{"compound": "bare (111) facet of CuO", "system": "reaction Cu* + TiF4(g) → [1 Ti in Cu's place, with 2 F adsorbed]* + CuF2(g) at a top Cu atom (originally bonded to 3 O), lateral cell area of 1.39 nm²", "method": "rev-vdW-DF2//r2SCAN+rVV10", "remark": "not checked against measurements; its electronic state is in doubt; r2SCAN+rVV10 distorts this crystal's cell", "calculated reaction energy of the conversion reaction [eV]": 2.10}
{"compound": "bare CoO(100)", "system": "reaction Co* + SiF4(g) → [1 Si in Co's place, with 2 F adsorbed]* + CoF2(g) at a top Co atom (originally bonded to 5 O), 1.42 nm² cell", "method": "r2SCAN+rVV10", "remark": "not checked against measurements", "calculated reaction energy of the conversion reaction [eV]": 2.47}
{"compound": "bare Cu2O(111)", "system": "reaction Cu* + MoF6(g) → [1 Mo in Cu's place, with 5 F adsorbed]* + CuF(g) at a top Cu atom (originally bonded to 1 O), 1.24 nm² cell", "method": "r2SCAN+rVV10", "remark": "not checked against measurements; another spin state is close in energy; its electronic state is in doubt; the new atom lies far from the old one's site", "calculated reaction energy of the conversion reaction [eV]": 1.19}